DFT results

Crystal & Symmetry & System & Method & Remark & Result & measured \\
\hline
Ba4AgPbP & I212121 & - & r2SCAN meta-GGA & - & magnetic moment per atom 0.00 μB/atom & - \\
RbNbMoO6 & R3m & - & DFT (PBE) & - & mean atomic volume 14.6 Å3/atom & - \\
Pr3Pt2 & R-3 & - & r²SCAN+rVV10 & 4f moments left out & magnetic moment per atom 0.00 μB/atom & - \\
ZrSiO4 (zirconium silicate) & I41/amd & - & r²SCAN+rVV10 & - & mass density 4.66 g/cm³; decomposition energy ΔE_d (compound minus competing phases) -51 meV atom⁻¹; E_coh per atom 7.18 eV/atom & density 4.56 g/cm³ (tetragonal, 293 K) \\
SrPb2As2 & P-3m1 & - & r²SCAN+rVV10 & - & magnetic moment per atom 0.00 μB/atom & - \\
ZrNI (zirconium nitride iodide) & R-3m & - & HSE06 hybrid DFT & - & calculated minimum direct band gap 2.75 eV; bandgap calculated with spin–orbit coupling (SOC) 1.07 eV & - \\
rock-salt lead sulfide & - & temperature: 300 & PET-MAD, anharmonic (SCPH), on a structure that the potential relaxed and DFT didn't & - & minimum static SCPH frequency in the supercell at room temperature with a machine-learning interatomic potential 27 cm⁻¹; lowest static phonon frequency among unit-cell-doubling modes at room temperature from SCPH using a machine-learning interatomic potential 41 cm⁻¹; static-limit frequency of the softest q = 0 optical phonon (if polar) at room temperature from SCPH with a machine-learned force field 82 cm⁻¹; σ^A (300 K, SCPH, MLIP, incl. zero-point motion) 0.38; vibrational free energy at room temperature from SCPH with a machine-learned potential -63.3 meV atom⁻¹; lowest temperature of dynamical stability from SCPH with an MLIP 0.0 K & - \\
LuTeI & Pmmn & - & r2SCAN meta-GGA & - & clamped-ion dielectric permittivity ε(∞) 6.00 & - \\
BaAl4 & I4/mmm & - & r²SCAN+rVV10 & - & mass density 3.48 g/cm³; decomposition energy ΔE_d (compound minus competing phases) -104 meV atom⁻¹; E_coh per atom 3.73 eV/atom; D(E_F) 0.23 per eV per atom & density 3.54 g/cm³ (X-ray density) \\
KBiTi2O6 & R3 & - & HSE06 hybrid DFT & - & formation energy per atom -2.48 eV/atom & - \\
Zr5Ga3 & P63/mcm & - & r²SCAN, from the optical spectrum & - & conduction-electron plasma energy 2.22 eV & - \\
YBeAl3 & I4mm & - & r2SCAN meta-GGA & - & intrinsic resistivity at 300 K 24.6 micro-ohm cm & - \\
Li2Cd2AsI3 & P-4m2 & - & HSE06 hybrid DFT & - & calculated minimum direct band gap 2.31 eV & - \\
RbSi4(SeH)3Se7 & P1 & - & r²SCAN+rVV10 & - & formation energy per atom -0.48 eV/atom & - \\
NbOI3 & C2 & - & HSE06 hybrid DFT & - & calculated energy band gap 1.53 eV & - \\
Nb2Be & I4/mcm & - & linear response in PBEsol & - & λ 0.59 & - \\
Th3Ru & Cmcm & wavelength: 633, thickness: 10 & PBEsol, from the optical spectrum & - & conduction-electron plasma energy 4.07 eV & - \\
Y2PI2 & R-3m & - & PBEsol with the coupling to phonons & - & electronic heat capacity coefficient γ_el 3.89 mJ/(mol K²) & - \\
La2NI3 & C2/c & - & r2SCAN meta-GGA & - & mean atomic volume 33.1 Å3/atom & - \\
BiThTe & P4/nmm & - & rev-vdW-DF2 & - & calculated energy band gap 0.00 eV & - \\
SrIn2Sn2 & C2/m & - & r2SCAN meta-GGA & - & energy width of the hyperbolic regime 0.00 eV; metric chroma (C*) 3; color coordinate L* 85; CIE a* 0.00; CIE 1976 colour parameter b* -3; lowest principal plasma energy 4.72 eV & - \\
Li2SrSiO4 & P3121 & - & HSE06 hybrid DFT & - & calculated energy band gap 6.47 eV & - \\
LuMgZn3 & I-4m2 & - & DFT (PBE) & - & mean atomic volume 19.0 Å3/atom & - \\
PdPS (palladium phosphide sulfide) & P213 & - & r²SCAN, from the optical spectrum & - & conduction-electron plasma energy 2.89 eV & - \\